DFT results

At the r²SCAN+rVV10 level, Tb6PtI10 (space group P-1) shows a formation energy from the elements of -1.5 eV/atom.
At the hybrid DFT (HSE06) level, Mg4TeSe3 (space group R-3m) shows a computed minimum direct energy gap of 2.10 eV.
According to vdW-DF3-opt2, Pb5Sn5Se9S (space group P4/m) has a mean atomic volume of 28 A^3/atom.
At the r²SCAN+rVV10 level, an AcCuAs2(112) slab (space group I4/mmm) shows a γ_surf of 1.1 J m⁻².
At the DFT (r2SCAN) level, Cu3In3Pb2Sn (space group P3m1) shows a net magnetization of 0.0 μB/atom.
According to r²SCAN+rVV10, GaTe (space group R3m) has a ρ of 5.40 g/cm3, an E_compound − E_competing phases of -83 meV per atom and a crystal binding energy relative to isolated atoms of 3.18 eV/atom. Measurements on GaTe (monoclinic, C2/m) find a density of 5.44 g/cm³.
According to r²SCAN for the defects, against the other code's G0W0 band edges, BaSrO2 (space group P4/mmm) has a p-type pinning energy E_pin(p) − E_VBM(G₀W₀) of 0.62 eV and an n-type pinning energy below the G0W0 conduction band minimum of 0.40 eV.
At the hybrid DFT (HSE06) level, MgInAsTe (space group R3m) shows a computed minimum direct energy gap of 0.89 eV and a computed E_gap with SO coupling of 0.76 eV.
At the r²SCAN+U level, Ba3Mo2O8 (space group C2) shows a computed minimum direct energy gap of 1.60 eV.
At the DFT (r2SCAN) level, Ni2Ga3Sb (space group R3m) shows a ρ of 7.69 g/cm3, an E_compound − E_competing phases of 77 meV per atom, a crystal binding energy relative to isolated atoms of 3.68 eV/atom and a density of states at the Fermi level of 0.32 per eV per atom.
According to r²SCAN+rVV10, CoNb4S9 (space group Cm) has a net magnetization of 0.0 μB/atom.
According to r²SCAN+rVV10, Zn2SeS (space group P-4m2) has a mean atomic volume of 21 A^3/atom.
At the DFT (PBEsol) level, AgAsS2 (space group P-1) shows a formation energy from the elements of -0.1 eV/atom.
According to DFT (r2SCAN), Hf2ZrAl (space group I4/mmm) has a shear modulus μ of 56 GPa and a Young's modulus (Y) of 143 GPa.
According to r²SCAN+rVV10, CsRbPdGe2 (space group C2) has a net magnetization of 0.0 μB/atom.
At the DFT (r2SCAN) level, Y2Be3Si5 (space group P-3m1) shows a net magnetization of 0.0 μB/atom.